Computed values

- anatase (TiO2)_8 containing 1 substitutional Zr at Ti positions, film orientation: (001), biaxial strain: 0%, space group: P-42m, axes: ideal anatase cell with a ≤ b: PBEsol on r2SCAN+rVV10 geometries (remark: this method missed its lab check) a-axis high-frequency permittivity ε_∞ 6.56, b-axis optical permittivity 6.56, high-frequency relative permittivity parallel to the c axis 5.95